Calculated properties

PET-MAD-S 1.6 (machine-learned potential) predicts that a (001)-oriented zirconium ditelluride surface in C2/m, no. 12 (t_film = 14.5 Å) has a surface energy σ of 0.79 J m⁻².

DFT-HSE06 predicts that neutral carbon at an interstitial site (C_i) in K2NbRuO6 in Fm-3m, no. 225 (30-atom supercell) has a mean density of states in a window of roughly ±0.4 eV centred on EF of 0.319 states/eV per atom.

DFT-PBEsol predicts that YWO4 in Cmmm, no. 65 has a mean density of states in a window of roughly ±0.2 eV centred on EF of 0.424 states/eV per atom, a modulus of rigidity (Hill average) of 71.75 GPa, a Young's modulus E in the Hill approximation of 191.5 GPa, a Poisson's ratio (Voigt–Reuss–Hill average) of 0.335, a vL (polycrystal) of 6.307 km s⁻¹ and a vt (polycrystal) of 3.144 km s⁻¹.

SOGGA predicts that TiV2WSi8 in P2, no. 3 has a mean density of states in a window of roughly ±0.4 eV centred on EF of 0.406 states/eV per atom.